DFT results

Mo(110) (clean surface), C atom (in C8H21N2Si; bonded to N and 3 C; one of 2 alike) of reacted SiH2(NHtBu)2 (split into C8H21N2Si (on Mo) and H (on Mo)), adsorbed at an areal density of 0.65/nm² by r2SCAN on r2SCAN+rVV10 geometries (remark: other products may be lower) → ground-state partial charge on C from Bader analysis 0.38 e, Bader charge of C with the core hole (hole charge included) -0.70 e, increase in the adsorbate's Bader electron population with the core hole (an overestimate of the charge transfer) 0.54, range (max − min) of C 1s shifts over like atoms in the initial-state approximation 0.05 eV
wurtzite AlN (space group P63mc), Y on Al's site next to a vacancy of N, charge -2, spin 1/2, about Cs symmetry, nucleus: N with 4 Al at 1.86 to 1.99 Å, 3.53 Å from the atom with the most spin, mean of 2 alike by r2SCAN on HSE06 geometries (remark: the sign means little, as η is near 1) → e²Qq/h (¹⁴N) -0.27 MHz
Al/Ru-terminated RuAl(110) with adsorbed HMe-amd, HMe-amd: N,N'-dimethylacetamidine by rev-vdW-DF2 (remark: this method missed its lab check on binding energies) → harmonic ΔG_ads at 200 °C, 10 Pa -0.49 eV, harmonic ΔG_ads at 300 °C, 10 Pa -0.17 eV, harmonic ΔG_ads at 400 °C, 10 Pa 0.14 eV
GaAs (space group F-43m, #216), full screw dislocation, Burgers vector 1/2⟨110⟩, line along ⟨110⟩, core structure: glide set, reconstructed with a double period, dipole array with cores 20 Å apart by dielectric-dependent r2SCAN hybrid on r2SCAN geometries (remark: the same calculation in r2SCAN missed its lab check; the lowest core is split in two, so its energy depends on the cell) → core energy relative to the lowest-energy core structure in r2SCAN 0.039 eV/Å